Calculations on a C-for-O substitution next to interstitial H in monoclinic Ga₂O₃ (charge 0, spin 1/2, on the O site with 3 Ga at a mean 1.91 Å, about Cs symmetry, nucleus: O with 3 Ga at 1.84 to 1.94 Å, 3.0 Å from the atom with the most spin, mean of 2 alike) with HSE06 hybrid DFT (remark: this charge is never the stable one) yield a ¹⁷O HFC principal value Aii (lowest in magnitude) of -4.32 MHz, an oxygen-17 hyperfine interaction tensor eigenvalue with the middle absolute value of -4.40 MHz, a ¹⁷O A-tensor eigenvalue of largest magnitude of -12.5 MHz and a core spin-polarisation contribution to A_iso(¹⁷O) of 1.91 MHz. With r2SCAN meta-GGA, we obtain for an O atom (bonded to 3 In and 1 Ga; to 2 In and 1 Ga without the defect; 2.81 Å from the defect) at an O vacancy holding two H (charge +2; as one H on metal and a hydroxyl; the missing O was bonded to 3 In and 1 Ga; nearest metals In at 2.1 Å, Ga at 2.1 Å, In at 2.4 Å, In at 2.6 Å and In at 3.3 Å) in amorphous In-Ga oxide (In:Ga = 2:1) (remark: not checked against measurements; a learned potential made the glass; without the cell's charged background, about 0.2 eV higher per unit of positive charge; with the core hole its sign may differ) a ΔEB(O 1s, initial state) with respect to the pristine-film O average of 0.74 eV and a defect-induced initial-state shift in the O 1s binding energy of the same atom of 0.07 eV. With HSE06 hybrid DFT, we obtain for a Tc-for-Ga substitution in GaInO₄Zn (#10) (cation-ordered structure, total magnetic moment 3 μB for q = +1 and 4 μB for q = 0) (remark: from an extrapolated curve; such values missed their lab check) a reorganisation energy λ for q = 0, starting at the q = +1 equilibrium geometry of 1.28 eV and a Huang–Rhys factor in charge state 0, starting from the geometry of charge state +1 of 36. Calculations on the surface reaction Ta(HF)(NH)* → Ta(NH)* + HF* on the N termination of ε-phase TaN(10-11) with RPBE//rev-vdW-DF2 (remark: the barrier may be far too high, as the path may not begin at the reactant's lowest pose; only an estimate, as no saddle converged; a reactant or product has no intact minimum; further bonds break past the saddle) yield an energy barrier for the surface reaction from the adsorbed initial state of 0.46 eV. Calculations on Zn_W defect in a free-standing 2H-WSe₂ monolayer with HSE06 hybrid DFT (remark: not checked against measurements) yield a formation enthalpy of the neutral defect with respect to hcp Zn and bcc W of 4.39 eV. With HSE06-D3(BJ)//r2SCAN+rVV10, we obtain for the reaction PH3 → PH2* + H* (with the H going to the surface's O, opening one of the surface's Si-O bonds) on dehydrated surface of amorphous SiO₂ bearing strained, exposed Si centers and 1.4 free OH groups per square nanometer (1.45 nm² supercell) (remark: r2SCAN+rVV10 missed its lab check on barriers; one patch of a glass that a learned potential made; the slab has a lower form) an activation barrier relative to the adsorbed state of 1.00 eV and an apparent barrier (transition state vs. separated reactants) of 0.28 eV. With r2SCAN meta-GGA, we obtain for Mo on B's site in zinc-blende BP (F-43m) a molybdenum Bader net charge at a total defect charge of +1 of 0.84 e, a molybdenum Bader net charge at a total defect charge of 0 of 0.67 e and a molybdenum Bader net charge at a total defect charge of -1 of 0.52 e. With r2SCAN meta-GGA, we obtain for a La-on-Si antisite in LaSi₂ (#141) a relaxation volume in a 96-site supercell of 24.6 Å³ and a Bader charge of the La antisite atom of 0.77 e. With PBEsol + non-self-consistent spin-orbit coupling on rescaled r2SCAN geometries, we obtain for an unsupported (0001) film with a thickness of 0.8 nm, made of MoP (#187) (5 atomic planes, Mo termination on each side, ordered Cl adsorption on the top surface at 5.5 atoms nm⁻²) a Fermi-level DOS normalized per conductor atom of 1.05 states/(eV atom). Calculations on one Sn atom filling a monovacancy 4.6 Å beneath the Pt(111) surface with rev-vdW-DF2 (remark: this method missed its lab check on pure metals) yield an E_f(Sn_Pt) with μ_Sn from solid α-Sn and μ_Pt from solid Pt of -1.27 eV. Calculations on the reaction Al(CH3)* → Al* + CH3* on Al/Co-terminated CoAl(110) with RPBE//rev-vdW-DF2 (remark: this method puts whole depositions too far uphill) yield a reaction energy for separately adsorbed reactants and products of 0.96 eV. Calculations on a single Bi adatom on freestanding graphene with a trivacancy (V3) with r2SCAN+rVV10 (remark: not checked against measurements; leaving the opening costs more) yield an activation energy for penetration of the sheet from the site where it lands of 2.62 eV. Calculations on the reaction Ti-O + HF → Ti-F + H-O of one molecule with one Ti-O bond in amorphous TiO2 (at one 2.17 Å bond picked as typical, with the attacked Ti bonded to 6 O, and the leaving O to 3 Ti at angles of 102° and 112° to the bond) with rev-vdW-DF2 on r2SCAN+rVV10 geometries (remark: the same calculation in r2SCAN+rVV10 missed its lab check on reaction energies; a learned potential made the glass; other bonds change too; the search is unsure in glasses with a metal; the molecule splits at another bond first; the attacked bond doesn't fully break) yield a net reaction energy E_rxn (reference: molecule in vacuum and empty glass matrix, negative values favorable) of 0.37 eV. With r2SCAN-D4//ωB97X-D3(BJ), we obtain for gaseous TiCl (name: titanium monochloride) (remark: the doublet is spin-contaminated, so the true gap may differ much) a ΔE_elec (doublet − quartet) of 0.57 eV. Calculations on a Zn atom (bonded to 4 O at 1.94 to 2.04 Å) in amorphous multicomponent oxide with In, Ga and Zn cations in a mole ratio of 1:1:2 (quenched sample no. 3, free of defects) with r2SCAN with semicore states (remark: such values missed their lab check; a learned potential made the glass) yield a ⁶⁷Zn quadrupolar coupling constant C_Q of -14.0 MHz. With DLPNO-CCSD(T)/CBS//B3LYP-D4 plus ωB97M-V/SMD solvation with no outer waters, we obtain for the formation of [SiO(C₂H₅O₂)(OH)₂]⁻ and H₂O from [SiO(OH)₃]⁻ and C₂H₆O₂ in aqueous media (ligand, in any protonation state: ethylene glycol) (remark: not checked against measurements, and ωB97M-V/SMD's mean absolute error on binding constants is 8.1 log units) a base-10 logarithm of the equilibrium constant at 25 °C of 0.1.